Calculated properties

We ran HISS on Hg on Zr's site in monoclinic ZrO2 [P21/c] (net spin 0 μB at charge +2 and 1 μB at charge +1) and found that its mass-weighted lattice relaxation ΔQ between the +2 and +1 charge states is 3.02 amu^½ Å and its largest shift in atomic position between the relaxed +2 and +1 charge states is 0.18 angstrom. When an N atom (in C4H12NSi; bonded to 2 C and Si, and to Hf of the surface) of the adsorbed product of the step O-H* + SiMe2(NMe2)2 → O-SiMe2(NMe2)* + HNMe2 on hydroxylated monoclinic HfO2(-111) surface (2.3 terminal OH/nm², 2.3 bridging OH/nm²) (θ = 0.76 nm⁻²) is calculated with r2SCAN ΔSCF on r2SCAN+rVV10 geometries (remark: not checked against measurements; the product may have lower forms), the N 1s core-level shift with respect to N bound to 2 C and Si in gaseous bis(dimethylamino)dimethylsilane is 0.34 eV, the ΔBE_initial(N 1s) vs. N bonded to 2 C and Si in SiMe2(NMe2)2(g) is 1.70 eV and the final-state term of the N 1s CLS vs N bonded to 2 C and Si in SiMe2(NMe2)2(g) is -1.36 eV.